{"formula": "AlAsO₄", "sg": "#82", "case": "at 300 K", "xc": "DFT (r2SCAN)", "lattice component of thermal conductivity (κ_l) [W m⁻¹ K⁻¹]": 14, "κ_L (isotopically pure) [W m⁻¹ K⁻¹]": 14, "lattice thermal conductivity at a grain size of 100 nm [W m⁻¹ K⁻¹]": 10, "thermal diffusivity of the lattice [mm²/s]": 8.3, "heat-capacity-weighted relative anharmonic linewidth (% of phonon frequency)": 1.5}
{"formula": "AgRu(SO₄)₂", "sg": "#12", "case": "at 300 K", "xc": "DFT (r2SCAN)", "lattice component of thermal conductivity (κ_l) [W m⁻¹ K⁻¹]": 1.7, "κ_L (isotopically pure) [W m⁻¹ K⁻¹]": 1.7, "lattice thermal conductivity at a grain size of 100 nm [W m⁻¹ K⁻¹]": 1.6, "thermal diffusivity of the lattice [mm²/s]": 0.80, "heat-capacity-weighted relative anharmonic linewidth (% of phonon frequency)": 3.7}
{"formula": "Na2CN2", "sg": "C2/m", "case": "at 300 K", "xc": "DFT (r2SCAN)", "lattice component of thermal conductivity (κ_l) [W m⁻¹ K⁻¹]": 6.7, "κ_L (isotopically pure) [W m⁻¹ K⁻¹]": 6.8, "lattice thermal conductivity at a grain size of 100 nm [W m⁻¹ K⁻¹]": 5.7, "thermal diffusivity of the lattice [mm²/s]": 2.8, "heat-capacity-weighted relative anharmonic linewidth (% of phonon frequency)": 2.1}
{"formula": "Li2B3O4F3", "sg": "P212121", "case": "at 300 K", "xc": "DFT (r2SCAN)", "κ_L along a [W m⁻¹ K⁻¹]": 1.1, "κ_L along b [W m⁻¹ K⁻¹]": 2.1}
{"formula": "YO(NO3)", "sg": "Pcca", "case": "at 300 K", "xc": "r2SCAN+rVV10", "κ_L along a [W m⁻¹ K⁻¹]": 4.8, "κ_L along b [W m⁻¹ K⁻¹]": 1.1, "lattice part of the thermal conductivity along c [W m⁻¹ K⁻¹]": 5.1}
{"formula": "K6Si2O7", "sg": "P21/c", "case": "at 300 K", "xc": "DFT (r2SCAN)", "κ_L along a [W m⁻¹ K⁻¹]": 1.1, "κ_L along b [W m⁻¹ K⁻¹]": 1.1, "lattice part of the thermal conductivity along c [W m⁻¹ K⁻¹]": 0.98}
{"formula": "Mg3Si9B36C", "sg": "R3m", "case": "at 600 K", "xc": "DFT (r2SCAN)", "lattice component of thermal conductivity (κ_l) [W m⁻¹ K⁻¹]": 1.8, "κ_L (isotopically pure) [W m⁻¹ K⁻¹]": 1.8, "lattice thermal conductivity at a grain size of 100 nm [W m⁻¹ K⁻¹]": 1.7, "thermal diffusivity of the lattice [mm²/s]": 0.51, "heat-capacity-weighted relative anharmonic linewidth (% of phonon frequency)": 5.2}
{"formula": "Ca3Cr2Si3O12", "sg": "Ia-3d", "case": "at 300 K", "xc": "r2SCAN+U", "lattice component of thermal conductivity (κ_l) [W m⁻¹ K⁻¹]": 9.9, "κ_L (isotopically pure) [W m⁻¹ K⁻¹]": 10, "lattice thermal conductivity at a grain size of 100 nm [W m⁻¹ K⁻¹]": 5.9, "thermal diffusivity of the lattice [mm²/s]": 3.8, "volumetric heat capacity at constant volume [MJ/(m³ K)]": 2.60, "heat-capacity-weighted relative anharmonic linewidth (% of phonon frequency)": 0.83}
{"formula": "In₂(CN₂)₃", "sg": "#167", "case": "at 600 K", "xc": "DFT (r2SCAN)", "lattice component of thermal conductivity (κ_l) [W m⁻¹ K⁻¹]": 3.7, "κ_L (isotopically pure) [W m⁻¹ K⁻¹]": 3.8, "lattice thermal conductivity at a grain size of 100 nm [W m⁻¹ K⁻¹]": 2.9, "thermal diffusivity of the lattice [mm²/s]": 1.6, "heat-capacity-weighted relative anharmonic linewidth (% of phonon frequency)": 5.9}
{"formula": "GaPO3S", "sg": "P1", "case": "at 600 K", "xc": "DFT (r2SCAN)", "κ_L along a [W m⁻¹ K⁻¹]": 3.5, "κ_L along b [W m⁻¹ K⁻¹]": 4.0, "lattice part of the thermal conductivity along c [W m⁻¹ K⁻¹]": 4.7}
{"formula": "BaV₃O₈", "sg": "#11", "case": "at 300 K", "xc": "r2SCAN+U", "lattice component of thermal conductivity (κ_l) [W m⁻¹ K⁻¹]": 1.6, "κ_L (isotopically pure) [W m⁻¹ K⁻¹]": 1.6, "lattice thermal conductivity at a grain size of 100 nm [W m⁻¹ K⁻¹]": 1.5, "thermal diffusivity of the lattice [mm²/s]": 0.69, "heat-capacity-weighted relative anharmonic linewidth (% of phonon frequency)": 4.6}
{"formula": "BIBO (BiB₃O₆)", "case": "at 300 K", "xc": "DFT (r2SCAN)", "lattice component of thermal conductivity (κ_l) [W m⁻¹ K⁻¹]": 5.4, "κ_L (isotopically pure) [W m⁻¹ K⁻¹]": 5.5, "lattice thermal conductivity at a grain size of 100 nm [W m⁻¹ K⁻¹]": 3.9, "thermal diffusivity of the lattice [mm²/s]": 2.6, "volumetric heat capacity at constant volume [MJ/(m³ K)]": 2.07, "heat-capacity-weighted relative anharmonic linewidth (% of phonon frequency)": 2.2}
{"formula": "YCu₇O₁₂", "sg": "#204", "case": "at 600 K", "xc": "DFT (r2SCAN)", "lattice component of thermal conductivity (κ_l) [W m⁻¹ K⁻¹]": 6.1, "κ_L (isotopically pure) [W m⁻¹ K⁻¹]": 6.1, "lattice thermal conductivity at a grain size of 100 nm [W m⁻¹ K⁻¹]": 4.2, "thermal diffusivity of the lattice [mm²/s]": 1.5, "heat-capacity-weighted relative anharmonic linewidth (% of phonon frequency)": 3.8}